LDA gives the (110) surface plane of VTa2C3 (I4/mmm) (6.6 Å film) (remark: doubtful: it includes the strain energy of another functional's geometry) a surface energy per unit area of 2.04 J m⁻².
WC predicts that the (11-20) surface plane of VNbC (P3m1) (4.5 Å film) (remark: doubtful: it includes the strain energy of another functional's geometry) has a surface energy per unit area of 3.44 J m⁻².
PET-OMAD-S (machine-learned potential) predicts that the (110) surface plane of Pt2Nb (Immm) (9.1 Å film) has a surface energy per unit area of 2.10 J m⁻².
GGA-PBEsol gives the (11-20) surface plane of TiSiC2 (P3m1) (4.9 Å film) a surface energy per unit area of 2.24 J m⁻².
LDA predicts that the (11-20) surface plane of Ba2N (R-3m) (7.9 Å film) has a surface energy per unit area of 0.57 J m⁻².
r²SCAN gives the (001) surface plane of orthorhombic PtSi (Pnma) (5.9 Å film) (remark: doubtful: it includes the strain energy of another functional's geometry) a surface energy per unit area of 1.58 J m⁻².
PET-OMAD-S (machine-learned potential) gives the (001) surface of MoPt2-type VPt2 (Immm) (8.4 Å film) a surface energy per unit area of 2.32 J m⁻².
r²SCAN predicts that the (110) surface plane of TaC (F-43m) (6.8 Å film) has a surface energy per unit area of 2.33 J m⁻². Experiment gives TaC (phase not stated) a mean surface energy of 1.29 J/m² (1373 K).
PET-OMAD-S (machine-learned potential) gives the (10-10) surface plane of hexagonal ZnSe (13.8 Å film) a surface energy per unit area of 0.35 J m⁻². When ZnSe (F-43m) is measured, the surface energy is 0.6 J/m² ((110) face, fracture energy, fracture experiments).
revPBE predicts that the (11-20) surface plane of LaSrGe4 (P6/mmm) (6.6 Å film) (remark: doubtful: it includes the strain energy of another functional's geometry) has a surface energy per unit area of 0.33 J m⁻².
GGA-PBE gives the (010) surface plane of AlNi2As (Pmc2_1) (5.6 Å film) (remark: doubtful: it includes the strain energy of another functional's geometry) a surface energy per unit area of 0.84 J m⁻².
MACE-MPA-0 (machine-learned potential) predicts that the (010) surface plane of TiO2-II (Pbcn) (11.0 Å film) has a surface energy per unit area of 0.75 J m⁻². In the lab, TiO2 (rutile, P42/mnm) shows a mean surface energy of 2.2 J/m² (calorimetry).
GGA-PBEsol gives the (11-20) surface plane of AuPt (R-3m) (7.0 Å film) a surface energy per unit area of 1.80 J m⁻².
GGA-PBEsol predicts that the (110) surface plane of rock-salt RbBr (9.7 Å film) has a surface energy per unit area of 0.21 J m⁻².
rigid-ion Morse (force field) predicts that the (100) surface plane of CoMgO2 (Pmn2_1) (8.2 Å film) (remark: not the ground state) has a surface energy per unit area of 1.24 J m⁻².
GGA-PBEsol gives the (010) surface plane of CoB4 (Pnnm) (5.3 Å film) a surface energy per unit area of 3.50 J m⁻².
MACE-MPA-0+D3(BJ) (machine-learned potential) gives the (11-20) surface plane of ordered Ga0.5Al0.5Sb (R3m) (6.6 Å film) a surface energy per unit area of 0.68 J m⁻².
GGA-PBEsol predicts that the (110) surface plane of Sn4Ge3 (C2/m) (8.0 Å film) has a surface energy per unit area of 0.49 J m⁻².
GGA-PBE predicts that the (100) surface plane of Al4Ba (I4/mmm) (6.9 Å film) has a surface energy per unit area of 0.81 J m⁻².
GGA-PBEsol predicts that the (0001) surface plane of hexagonal NbSi2 (4.4 Å film) has a surface energy per unit area of 2.37 J m⁻².
PET-OMAD-S (machine-learned potential) predicts that the (010) surface plane of TaLi2SbN4 (C2/m) (6.1 Å film) has a surface energy per unit area of 1.83 J m⁻².
r²SCAN predicts that the (0001) surface of Al2S3 (R-3c) (8.2 Å film) (remark: doubtful: it includes the strain energy of another functional's geometry) has a surface energy per unit area of 0.14 J m⁻².
PET-MAD-S 1.6+D3(BJ) (machine-learned potential) gives the (010) surface of MgTa2O6 (Pmn21) (11.0 Å film) a surface energy per unit area of 1.50 J m⁻².
GGA-PBEsol predicts that the (100) surface plane of Al4RuOs (C2/m) (16.7 Å film) has a surface energy per unit area of 1.96 J m⁻².